Computed values

Sn3Te4 (R-3m); r2SCAN+rVV10; E_exfol 21.5 meV/Å²; exfoliation energy excluding the vdW contribution 6.89 meV/Å²
Mn2FeAl3 (C2/m); r2SCAN; V/N 14 Å^3/atom